Q: What does PBEsol on HSE06 geometries give for the point defect Os_In in cubic In₂O₃ (charge +2, spin 3/2, on the In site with 6 O at a mean 2.18 Å, about S6 symmetry, nucleus: In with 6 O at 2.11 to 2.24 Å, 3.86 Å from the atom with the most spin, mean of 6 alike) (remark: the isotropic part lacks core polarization)?
A: The isotropic part of the ¹¹⁵In hyperfine interaction is 12.2 MHz and the ¹¹⁵In anisotropic HF coupling A_aniso (A∥ = A_iso + 2A_aniso) is 0.87 MHz.

Q: What does r2SCAN on HSE06 geometries give for the point defect V_O in InGaZnO₄ (No. 10) (Ga and Zn ordered in rows, charge +1, spin 1/2, on the O site with 3 In and 1 Zn at a mean 2.12 Å, about Cs symmetry, nucleus: In with 6 O at 2.15 to 2.21 Å, 5.81 Å from the atom with the most spin) (remark: this charge is never the stable one; the isotropic part lacks core polarization)?
A: The isotropic part of the ¹¹⁵In hyperfine interaction is 52.6 MHz and the ¹¹⁵In anisotropic HF coupling A_aniso (A∥ = A_iso + 2A_aniso) is 0.38 MHz.